## Gd2Ti2O7 (space group Fd-3m), Hf substituting for Ti, 1 in 8
PBEsol results
remark: doubtful
substitution energy: -0.94 eV

## Nb3Te4 (space group P63/m), Na substituting for Nb, 1 in 18
PET-OMat-S (machine-learned potential) results
substitution energy: 0.84 eV

## iron aluminum germanide Fe2AlGe (space group Pm-3m, no. 221), Ga incorporated on the Ge sublattice (site 1 of 2), 1 in 8
PBEsol results
substitution energy: 0.04 eV

## Ga4As3Bi (space group C2, no. 5), Te incorporated on the As sublattice (site 1 of 2), 1 in 18
LDA results
remark: doubtful: it includes the strain energy of another functional's geometry
substitution energy: 0.32 eV